According to HISS, a vacancy–vacancy defect pair (V_N–V_Ga) in wurtzite GaN (P63mc) (total magnetic moment 1 μB for q = +3 and 2 μB for q = +2) (remark: the spin is unsure; may be a broken-symmetry spin state; this method missed its lab check) has an ε(3+/2+) − Ev of 0.63 eV and an Ec − ε(3+/2+) of 3.43 eV.

According to DD-PBE0 on HSE06 geometries, Fe substituting for Ti (Fe_Ti) in anatase TiO2 (I41/amd) (charge 0, spin 2, about D2d symmetry, nucleus: O with 1 Fe at 1.83 Å and 2 Ti at 2.01 Å, 1.83 Å from the atom with the most spin, mean of 2 alike) has a ¹⁷O hyperfine coupling (Axx + Ayy + Azz)/3 of -4.47 MHz, a ¹⁷O dipolar hyperfine coupling T (A∥ = a_iso + 2T) of 4.86 MHz, a ¹⁷O quadrupole coupling constant of -4.23 MHz and a Voronoi atomic spin population ρ of 0.036 electrons.

At the ωB97M-V//ωB97X-D3(BJ) level, the gas-phase ion-pair formation e⁻ + Si(nPr)Cl3 → SiCl3⁻ + nPr⁺ (rearranged) + e⁻ (remark: not checked against measurements) shows a 0 K thermochemical threshold energy of 8.02 eV.

At the TASK level, an O vacancy with added H near the interface of amorphous HfO2 on amorphous In2O3 (0.0 Å into the amorphous HfO2 from interface 1) (remark: one site in one model; the glass itself may hold the carrier; the passivant doesn't stay bonded at the defect; includes a wider rearrangement of the stack; its depth differs with its charge; the same calculation in HSE06 missed its lab check) shows an ε(+3/+1) − E_VBM, a-In2O3 of 2.01 eV.

At the r²SCAN+rVV10 level, one Mn atom on free-standing graphene with a four-atom vacancy (one C plus its three nearest neighbours removed) whose 6 rim atoms each carry one H (remark: this method missed its lab check) shows a depth of the deepest binding site below the free-atom energy (positive if bound) of 1.23 eV, a relative energy of the permeation transition state (reference: isolated atom) of -0.18 eV, an energy at the most stable site relative to bulk Mn of 2.23 eV, a ΔETS for passing through the sheet (ref. bulk Mn) of 3.28 eV, a most favourable site energy, adatom on the perfect sheet taken as zero of -0.82 eV and a transition-state energy for passing through the sheet, relative to an adatom on the pristine sheet of 0.23 eV.

According to r²SCAN+rVV10//rev-vdW-DF2, SiCl3CH3* decomposition to SiCl2CH3* + Cl* on the Si termination of C49-TiSi2(021) in the a < c < b cell setting (remark: not checked against measurements) has a reaction energy E_rxn, non-interacting separate adsorbates of -1.17 eV.

According to transition-state theory on optB88-vdW//r²SCAN+rVV10, tetrakis(dimethylamido)hafnium adsorbed on a full inhibitor layer of benzaldehyde (bound by benzaldehyde → C7H5O* + ½ H2; 2.5 per nm²), less one molecule per cell, on clean (0001) facet of Ru (cell footprint 1.57 nm², gas pressure set to 10 Pa) (remark: not checked against measurements; the inhibitors move aside, over an unknown barrier; with estimated vibrations) has a log10 θeq of the intact molecule at 250 °C, neglecting reactions of -8.9.

At the binary-encounter-Bethe (BEB) theory on Hartree-Fock orbitals with an ωB97M-V threshold level, gaseous Cr(acac) (name: (acetylacetonato)chromium) (remark: not checked against measurements; Hartree-Fock's electronic state may differ from DFT's) shows a maximum total ionisation cross section by electron impact of 16.7 Å² and an electron energy at the ionization cross section maximum of 82 eV.

According to RPBE//rev-vdW-DF2, Al–Me-amd bond scission in Al(Me-amd)(C2H5)2* to Al(C2H5)2* + Me-amd* on the Al/Ni-terminated NiAl(110) slab (Me-amd: N,N'-dimethylacetamidinate) (remark: this method puts whole depositions too far uphill) has a reaction energy E_rxn, non-interacting separate adsorbates of -0.29 eV.

At the HSE06 on r²SCAN geometries level, an In atom (bonded to 5 O; 3.92 Å from the defect) at an O vacancy holding one H (charge -1; as H on metal; the missing O was bonded to 1 In, 1 Ga and 1 Zn; nearest metals Ga at 1.4 Å, In at 1.8 Å, Zn at 2.2 Å, In at 3.2 Å and Zn at 3.3 Å) in a-InGaZnO (In:Ga:Zn = 4:2:3) (remark: such values missed their lab check, which had only other elements; a learned potential made the glass; it may ionize in a larger cell; metals trap two of the electrons, and in HSE06 such forms are almost never as stable as charge +1) shows a ¹¹⁵In quadrupolar coupling constant C_Q of -200 MHz.

According to ωB97M-V without VV10//ωB97X-D3(BJ), gaseous Sb(CF3) (name: (trifluoromethyl)antimony) (remark: not checked against measurements) has a mean static electronic polarizability volume α′ of 8.58 Å^3.

At the rev-vdW-DF2//r²SCAN+rVV10 level, hexafluoroacetylacetone (enol) adsorbed on clean (111) facet of Cu (0.88 nm² supercell) (remark: this method missed its lab check on desorption) shows an E_ads of the molecule (negative = bound) of -0.12 eV.